monoclinic O₂Zr [P2₁/c], (Nb(Zr)–Sr(Zr)) defect complex, charge 0, spin 1/2, about C1 symmetry, nucleus: Zr with 7 O at 2.03 to 2.25 Å, 3.12 Å from the atom with the most spin | HSE06 hybrid DFT (remark: this charge is never the stable one; the isotropic part is numerically unsure by about 3 MHz; the isotropic part lacks core polarization) | ⁹¹Zr principal hyperfine coupling constant of smallest magnitude: 4.12 MHz | ⁹¹Zr principal hyperfine coupling constant of intermediate magnitude: 4.15 MHz | A(⁹¹Zr) principal value (largest in magnitude): 4.69 MHz